DFT results

OsTeSe (P2/m, no. 10) | PBEsol | enthalpy of formation -0.1 eV per atom
HfTiZr2Co2Si6 (Cm) | SevenNet-l3i5 (machine-learned potential) (remark: doubtful: it relaxed to a cell whose proportions differ from the given one's by over 8%) | enthalpy of formation -0.5 eV per atom